Relaxed structures from a DFT study of the In vacancy at the In core of the perfect 60° dislocation in InP (F-43m)

They can include metastable forms and reference structures, such as a clean host or a free molecule. Learned potentials proposed many of the starting structures, and made any amorphous part.

The defect in the dipole's cell (In287P288, charge +3, net moment 2 μB), relaxed in r2SCAN:
575
Lattice="19.6787 -20.5315 -0.9592 23.5939 20.5315 0.4259 0 0 16.707" pbc="T T T"
P 25.897 -0.382 -0.323
P 23.987 -3.797 -0.055
In 19.069 -2.969 -0.064
In 26.396 -2.905 -0.089
P 16.72 -3.88 0.042
P 31.6 -3.577 0.048
P 21.732 -7.225 0.126
P 29.09 -7.175 0.137
In 24.138 -6.364 0.088
P 11.458 -0.727 0.057
P 21.492 -17.514 0.213
In 23.948 -16.635 0.202
P 24.12 -14.071 0.225
In 26.565 -13.243 0.233
P 26.634 -10.654 0.195
In 21.777 -9.79 0.2
In 29.068 -9.797 0.225
In 16.9 -6.431 0.209
In 31.529 -6.269 0.178
In 16.774 -16.67 0.276
P 16.928 -14.12 0.341
In 19.325 -13.223 0.265
P 19.375 -10.665 0.263
In 14.581 -9.905 0.396
P 14.548 -7.363 0.401
In 12.064 -3.172 0.437
In 34.204 -2.94 0.42
P 12.196 -10.796 0.538
In 9.819 -6.644 0.647
P 42.126 -0.451 0.591
P 34.92 -0.429 0.635
In 37.453 0.443 0.602
P 7.403 -7.334 0.768
P 9.791 -4.149 0.807
P 37.955 2.96 0.78
In 5.345 -2.927 0.925
In 33.229 3.803 0.918
In 35.741 7.2 0.892
P 33.32 6.364 1.01
P 6.03 -0.433 1.123
In 1.306 0.486 1.105
In 31.005 10.68 1.113
In 8.533 0.408 1.154
P 30.782 2.849 1.21
P 9.203 2.904 1.193
In 28.632 7.383 1.195
P 28.604 9.902 1.219
In 11.783 3.639 1.3
In 26.408 3.96 1.338
P 11.763 6.271 1.267
P 26.275 6.491 1.303
In 14.185 7.217 1.325
P 14.206 9.828 1.259
P 21.478 9.827 1.343
In 16.644 10.672 1.327
In 23.871 10.716 1.31
P 16.728 13.256 1.328
P 23.943 13.272 1.348
In 26.336 14.166 1.3
P 30.07 0.712 1.447
P 19.109 6.4 1.383
In 21.512 7.267 1.367
In 19.174 14.097 1.37
P 19.403 16.662 1.435
P 26.536 16.717 1.392
In 21.859 17.559 1.438
P 14.926 -0.535 1.513
P 16.859 2.966 1.451
P 24.093 2.983 1.458
In 19.271 3.838 1.471
In 17.291 0.422 1.63
P 22.208 -0.434 1.719
In 24.581 0.46 1.705
P 20.31 -3.827 2.042
In 22.696 -2.956 2.002
P 27.784 -3.672 2.069
In 15.518 -3.004 2.109
P 25.409 -7.181 2.192
In 20.499 -6.381 2.205
In 27.837 -6.323 2.211
In 30.32 -3.265 2.201
In 20.329 -16.636 2.305
P 20.509 -14.077 2.346
In 22.927 -13.2 2.312
P 30.27 -10.717 2.324
P 22.998 -10.629 2.29
In 25.422 -9.774 2.275
P 18.117 -7.262 2.296
P 32.735 -7.174 2.308
P 17.906 -17.556 2.353
In 15.769 -13.242 2.433
In 18.176 -9.813 2.352
P 15.794 -10.704 2.472
In 13.369 -6.523 2.499
In 35.21 -6.408 2.457
P 13.246 -3.994 2.499
P 35.408 -3.824 2.506
In 11.039 -9.933 2.639
In 37.923 -2.992 2.569
P 11.016 -7.421 2.713
P 38.522 -0.472 2.703
In 40.992 0.448 2.679
In 34.383 0.715 2.788
In 6.274 -6.447 2.874
In 8.754 -3.207 2.922
In 36.884 3.92 2.869
P 6.355 -3.907 2.995
P 34.438 3.18 3.035
P 36.964 6.439 2.966
In 32.238 7.35 3.1
P 2.441 -0.412 3.186
In 4.901 0.488 3.21
P 5.459 3.012 3.247
In 29.836 4.081 3.249
P 32.212 9.864 3.175
P 9.513 -0.751 3.264
In 7.967 3.81 3.275
P 8.09 6.391 3.284
P 29.844 6.579 3.266
In 10.553 7.197 3.341
In 13.004 10.732 3.334
In 27.429 10.743 3.32
P 13.139 2.888 3.417
P 15.45 6.387 3.43
In 25.088 7.318 3.406
P 17.858 9.82 3.422
P 25.05 9.864 3.396
In 20.279 10.677 3.434
P 27.469 13.28 3.377
In 22.775 14.13 3.445
In 13.648 0.36 3.506
In 28.337 0.714 3.493
P 27.543 3.138 3.47
In 15.575 3.813 3.51
In 22.893 3.864 3.534
P 22.719 6.415 3.461
In 17.877 7.247 3.463
P 20.362 13.242 3.455
P 23.005 16.686 3.52
In 25.423 17.604 3.493
P 20.515 2.98 3.577
P 25.993 -0.361 3.748
P 18.562 -0.442 3.758
In 20.944 0.444 3.767
P 24.001 -3.783 4.107
In 19.076 -2.958 4.108
In 26.413 -2.888 4.136
P 16.727 -3.864 4.215
P 11.46 -0.734 4.217
P 21.737 -7.218 4.297
P 29.092 -7.183 4.322
In 24.145 -6.353 4.27
P 21.491 -17.514 4.386
In 16.767 -16.668 4.444
In 23.947 -16.636 4.376
P 24.119 -14.072 4.399
In 19.323 -13.22 4.436
In 26.565 -13.245 4.406
P 19.377 -10.661 4.434
P 26.633 -10.657 4.37
In 21.779 -9.784 4.375
In 29.067 -9.803 4.397
In 16.916 -6.41 4.384
In 31.541 -6.319 4.414
P 31.64 -3.657 4.374
P 16.925 -14.116 4.51
In 14.619 -9.86 4.575
P 14.564 -7.327 4.578
In 12.064 -3.177 4.611
In 34.246 -2.94 4.598
P 12.237 -10.714 4.716
In 9.82 -6.647 4.82
P 42.125 -0.449 4.756
In 37.461 0.443 4.823
P 7.404 -7.341 4.939
P 34.926 -0.431 4.914
P 37.945 2.967 4.946
P 9.79 -4.151 4.981
In 5.346 -2.927 5.103
In 35.838 7.302 5.083
In 33.374 4.08 5.201
P 33.419 6.579 5.188
P 6.034 -0.433 5.299
In 8.538 0.408 5.334
In 1.306 0.485 5.276
P 31.037 3.192 5.3
In 31.008 10.67 5.281
P 9.204 2.904 5.37
P 11.762 6.271 5.445
In 28.638 7.37 5.373
P 14.204 9.827 5.441
P 28.606 9.892 5.393
In 11.783 3.639 5.479
P 26.282 6.476 5.496
In 14.185 7.216 5.504
In 21.511 7.267 5.549
P 21.477 9.827 5.523
In 16.643 10.671 5.507
In 23.87 10.718 5.491
P 16.729 13.255 5.51
P 23.943 13.273 5.527
In 19.175 14.097 5.546
In 26.336 14.167 5.479
P 16.858 2.968 5.628
P 24.085 2.976 5.639
In 19.27 3.84 5.646
In 26.399 3.941 5.577
P 19.108 6.4 5.561
P 19.405 16.662 5.615
P 26.537 16.718 5.571
In 21.86 17.561 5.616
P 14.926 -0.531 5.688
P 29.327 -0.415 5.763
In 17.291 0.424 5.804
In 24.625 0.459 5.799
P 22.237 -0.431 5.864
P 20.31 -3.823 6.212
P 27.694 -3.791 6.25
In 22.698 -2.958 6.169
In 15.519 -2.999 6.284
In 30.115 -2.862 6.321
In 31.376 0.873 6.26
P 25.378 -7.227 6.368
In 20.505 -6.378 6.379
In 27.8 -6.37 6.395
P 17.901 -17.553 6.523
In 20.324 -16.639 6.477
P 20.501 -14.083 6.519
In 22.919 -13.213 6.487
P 30.268 -10.718 6.501
P 22.982 -10.648 6.464
In 18.19 -9.805 6.53
In 25.404 -9.803 6.451
P 18.123 -7.254 6.47
P 32.748 -7.192 6.522
In 15.797 -13.227 6.617
In 35.216 -6.402 6.642
P 15.811 -10.69 6.65
In 13.371 -6.511 6.679
P 13.245 -3.983 6.678
P 35.406 -3.821 6.704
In 11.043 -9.916 6.822
In 37.918 -3 6.753
P 11.017 -7.405 6.893
P 38.553 -0.487 6.886
In 41.009 0.449 6.853
In 6.278 -6.45 7.047
In 8.759 -3.206 7.099
In 33.995 0.712 7.064
In 36.933 3.936 7.067
P 6.359 -3.909 7.171
P 34.542 3.178 7.222
P 37.002 6.458 7.151
In 32.239 7.383 7.299
P 9.52 -0.751 7.443
P 2.441 -0.411 7.359
In 4.902 0.487 7.385
P 5.457 3.012 7.422
In 29.889 4.076 7.397
P 29.847 6.58 7.449
P 32.211 9.894 7.361
In 7.966 3.809 7.452
P 8.088 6.39 7.46
In 10.55 7.197 7.518
In 13.004 10.721 7.525
In 27.433 10.74 7.495
P 13.139 2.886 7.594
P 27.628 3.017 7.62
P 15.448 6.386 7.609
P 22.722 6.408 7.638
In 17.874 7.245 7.641
In 25.09 7.318 7.587
P 17.858 9.818 7.6
P 25.051 9.863 7.574
In 20.277 10.678 7.611
P 20.361 13.244 7.633
P 27.472 13.277 7.553
In 22.773 14.134 7.621
In 13.646 0.355 7.684
In 15.573 3.811 7.688
In 22.883 3.854 7.717
P 23.006 16.69 7.697
In 25.425 17.605 7.671
In 28.078 0.495 7.844
P 20.507 2.974 7.753
P 18.569 -0.444 7.926
In 20.957 0.439 7.922
P 25.763 -0.465 7.97
P 23.941 -3.836 8.289
In 19.075 -2.961 8.281
In 26.349 -2.976 8.296
In 24.121 -6.396 8.446
P 16.726 -3.863 8.39
P 31.581 -3.563 8.45
P 11.459 -0.72 8.418
P 26.633 -10.662 8.546
P 21.715 -7.242 8.476
P 29.09 -7.184 8.496
P 21.488 -17.512 8.561
In 16.787 -16.669 8.631
In 23.945 -16.637 8.552
P 24.117 -14.074 8.576
In 19.33 -13.225 8.618
In 26.564 -13.247 8.584
P 19.372 -10.669 8.615
In 21.772 -9.802 8.554
In 29.067 -9.798 8.576
In 16.918 -6.409 8.559
In 31.513 -6.222 8.558
P 16.937 -14.118 8.694
In 14.624 -9.855 8.75
P 14.565 -7.323 8.754
In 12.066 -3.165 8.792
In 34.199 -2.893 8.772
P 12.242 -10.707 8.894
P 42.135 -0.449 8.933
In 9.82 -6.64 9.001
In 37.463 0.446 8.983
P 7.403 -7.33 9.122
P 34.997 -0.417 9.059
P 37.981 2.964 9.138
P 9.793 -4.145 9.162
In 5.349 -2.93 9.279
In 33.425 4.082 9.333
In 35.844 7.309 9.255
P 33.427 6.585 9.37
P 6.032 -0.435 9.476
In 8.538 0.404 9.51
In 1.311 0.487 9.451
P 9.202 2.902 9.546
P 31.068 3.211 9.47
In 28.637 7.371 9.55
In 31.004 10.683 9.468
P 11.761 6.269 9.621
P 14.206 9.822 9.627
P 28.605 9.893 9.573
In 11.782 3.637 9.655
In 26.434 3.889 9.698
P 19.107 6.396 9.737
P 26.293 6.436 9.655
In 14.184 7.213 9.685
In 21.508 7.265 9.722
P 21.478 9.826 9.698
In 16.644 10.67 9.685
In 23.868 10.725 9.664
P 16.731 13.252 9.691
P 23.943 13.279 9.702
In 19.175 14.097 9.726
In 26.34 14.164 9.656
P 26.539 16.716 9.748
P 16.856 2.963 9.805
P 24.095 2.971 9.811
In 19.266 3.834 9.824
P 19.406 16.66 9.796
In 21.859 17.563 9.794
P 14.935 -0.531 9.865
P 29.311 -0.413 10.005
In 17.304 0.42 9.981
In 24.526 0.441 10.029
P 22.165 -0.456 10.061
P 20.288 -3.84 10.393
P 27.683 -3.796 10.417
In 22.671 -2.979 10.351
In 31.404 0.865 10.357
P 25.373 -7.237 10.545
In 15.522 -3.001 10.464
In 30.117 -2.875 10.465
P 22.981 -10.654 10.644
In 25.403 -9.811 10.628
P 18.111 -7.263 10.649
In 20.493 -6.392 10.559
In 27.792 -6.373 10.564
P 17.913 -17.556 10.712
In 20.331 -16.641 10.661
P 20.503 -14.085 10.703
In 22.92 -13.217 10.667
P 30.268 -10.717 10.677
In 18.184 -9.813 10.708
P 32.727 -7.157 10.666
In 15.791 -13.234 10.793
P 15.805 -10.697 10.827
In 35.202 -6.393 10.809
In 13.372 -6.511 10.856
P 13.248 -3.983 10.856
P 35.394 -3.818 10.856
In 37.908 -2.989 10.924
In 11.043 -9.917 10.999
P 38.574 -0.484 11.048
In 41.017 0.447 11.03
P 11.018 -7.406 11.071
In 6.277 -6.451 11.232
In 34.026 0.676 11.186
In 36.919 3.923 11.239
In 8.757 -3.206 11.279
P 36.998 6.448 11.325
P 6.358 -3.909 11.352
P 34.528 3.159 11.391
P 2.439 -0.409 11.539
In 32.24 7.38 11.476
P 32.211 9.892 11.541
P 9.517 -0.751 11.623
In 4.9 0.487 11.562
P 5.456 3.012 11.599
In 7.965 3.809 11.628
In 29.895 4.068 11.575
P 8.088 6.389 11.637
P 29.848 6.574 11.623
In 10.551 7.199 11.695
In 25.089 7.318 11.732
P 25.051 9.862 11.739
In 12.995 10.749 11.691
In 27.435 10.733 11.677
P 27.472 13.273 11.733
P 13.138 2.883 11.771
P 27.625 3.022 11.785
P 15.449 6.382 11.787
P 22.721 6.408 11.809
In 17.875 7.244 11.818
P 17.859 9.817 11.778
In 20.278 10.677 11.787
P 20.363 13.242 11.811
In 22.774 14.135 11.799
In 25.424 17.607 11.846
In 13.645 0.351 11.857
P 20.507 2.971 11.929
In 15.573 3.807 11.866
In 22.881 3.853 11.884
P 23.005 16.691 11.875
P 18.563 -0.448 12.12
In 20.948 0.436 12.133
In 28.059 0.506 12.063
P 25.748 -0.463 12.158
P 23.933 -3.84 12.467
In 19.073 -2.965 12.467
In 26.338 -2.975 12.456
In 24.116 -6.4 12.62
P 16.724 -3.868 12.573
P 31.575 -3.556 12.623
P 11.458 -0.722 12.597
P 21.493 -17.515 12.744
In 23.948 -16.638 12.732
P 26.633 -10.663 12.725
In 21.767 -9.806 12.731
P 21.71 -7.246 12.655
P 29.088 -7.185 12.668
In 16.914 -6.414 12.739
In 31.509 -6.215 12.723
In 16.776 -16.672 12.809
P 24.119 -14.075 12.755
In 19.322 -13.229 12.797
In 26.565 -13.248 12.762
P 19.366 -10.673 12.795
In 29.068 -9.798 12.751
P 16.926 -14.122 12.876
In 14.618 -9.863 12.926
P 14.562 -7.33 12.933
In 34.201 -2.905 12.93
In 12.066 -3.168 12.969
P 12.237 -10.717 13.07
P 42.13 -0.449 13.119
In 37.479 0.439 13.137
In 9.82 -6.646 13.18
P 35.029 -0.445 13.194
P 7.404 -7.342 13.303
P 9.793 -4.15 13.339
P 37.968 2.96 13.318
In 35.835 7.298 13.423
In 5.346 -2.926 13.456
In 33.394 4.064 13.489
P 33.42 6.569 13.547
In 1.308 0.485 13.634
P 6.03 -0.432 13.654
In 8.535 0.407 13.686
P 9.201 2.905 13.724
P 31.031 3.22 13.678
In 28.644 7.35 13.732
In 31.007 10.669 13.651
In 11.782 3.639 13.831
In 26.397 3.951 13.816
P 11.761 6.271 13.799
P 26.277 6.481 13.817
P 14.204 9.83 13.79
P 28.609 9.877 13.754
In 23.87 10.717 13.836
In 26.337 14.167 13.83
P 19.109 6.396 13.913
In 14.183 7.219 13.857
In 21.511 7.264 13.895
P 21.478 9.825 13.873
In 16.642 10.676 13.859
P 16.726 13.259 13.858
P 23.943 13.273 13.877
In 19.171 14.099 13.899
P 26.537 16.719 13.923
P 14.925 -0.538 14.045
P 16.858 2.962 13.983
P 24.088 2.974 13.98
In 19.269 3.835 14.002
P 19.4 16.663 13.967
In 21.854 17.563 13.97
P 29.255 -0.398 14.216
In 17.29 0.418 14.164
P 22.212 -0.438 14.262
In 24.59 0.457 14.251
In 22.689 -2.965 14.537
In 31.38 0.834 14.456
P 20.303 -3.833 14.576
P 27.674 -3.804 14.581
In 15.517 -3.006 14.643
In 30.081 -2.852 14.606
P 25.372 -7.234 14.721
In 20.496 -6.387 14.739
In 27.792 -6.378 14.733
In 20.328 -16.642 14.838
In 22.92 -13.216 14.844
P 22.98 -10.652 14.821
In 25.402 -9.808 14.804
P 18.114 -7.265 14.829
P 32.739 -7.166 14.822
P 17.907 -17.557 14.888
P 20.503 -14.086 14.879
P 30.268 -10.712 14.856
In 18.177 -9.816 14.888
In 15.772 -13.243 14.974
P 15.795 -10.706 15.006
In 13.367 -6.522 15.034
In 35.211 -6.391 14.985
P 13.244 -3.993 15.033
P 35.39 -3.811 15.034
In 37.907 -2.997 15.099
In 11.037 -9.933 15.177
P 11.014 -7.421 15.25
P 38.55 -0.487 15.231
In 41.007 0.446 15.215
In 33.982 0.643 15.258
In 6.275 -6.447 15.404
In 36.892 3.915 15.414
P 6.357 -3.907 15.526
In 8.756 -3.206 15.454
P 34.5 3.107 15.54
P 36.972 6.435 15.504
P 2.438 -0.41 15.719
In 4.899 0.489 15.74
In 32.235 7.349 15.66
P 32.209 9.863 15.724
P 9.516 -0.751 15.798
P 5.459 3.013 15.779
In 7.966 3.812 15.807
In 29.847 4.044 15.804
P 8.089 6.393 15.817
P 29.845 6.553 15.821
In 27.431 10.74 15.846
P 13.139 2.886 15.947
P 27.533 3.125 15.919
In 10.552 7.201 15.873
In 25.086 7.319 15.918
P 25.05 9.864 15.919
In 13 10.74 15.863
P 27.47 13.278 15.906
In 13.644 0.356 16.036
In 15.574 3.811 16.041
P 15.45 6.386 15.96
P 22.719 6.41 15.987
In 17.877 7.246 15.993
P 17.859 9.819 15.95
In 20.279 10.678 15.962
P 20.361 13.243 15.984
In 22.774 14.13 15.974
P 23.004 16.687 16.049
In 25.422 17.605 16.022
P 20.513 2.975 16.107
In 22.892 3.857 16.063
P 18.56 -0.451 16.294
In 20.943 0.439 16.306
In 28.192 0.706 16.32
